Calculated properties

r²SCAN+rVV10 predicts that CuY2KS4 in Cmcm, No. 63 has a density ρ of 3.79 g/cc, a ΔE vs. competing phases of -23 meV per atom and an E_coh per atom of 5.19 eV/atom.
r²SCAN gives Ta4Ra5O15 in P-3m1, No. 164 a net magnetic moment μ of 0.0 Bohr magnetons per atom.
r²SCAN gives Sc2SeS2 in C2/m, No. 12 a density ρ of 3.47 g/cc, a ΔE vs. competing phases of 5 meV per atom and an E_coh per atom of 5.42 eV/atom.
r²SCAN predicts that HgP2 in P4_32_12, No. 96 has a net magnetic moment μ of 0.0 Bohr magnetons per atom.
r²SCAN gives Co4Fe in I4/m, No. 87 a mean formation energy of a set of vacancies of 1.77 eV.
r²SCAN gives ScVO3 in Ibca an enthalpy of formation of -3.2 eV/atom.
r²SCAN gives an Al2Se3(201) slab in Cc, No. 9 an E_surf of 0.4 J m-2.
r²SCAN predicts that the (11-21) surface of Sr3Ga3SbSi2O14 in P321 (remark: may be polar) has an E_surf of 1.3 J m-2.